Calculated properties

We ran r²SCAN with HSE06 band edges on K incorporated on the Ba sublattice (KBa) in Ba3Bi2P4O16 (space group C2/c, #15) (8f (0.22, 0.06, 0.77), growth conditions giving the lowest defect formation energy) (remark: further charges may be stable) and found that its defect formation energy E^f for a mid-gap Fermi level is 0.11 eV.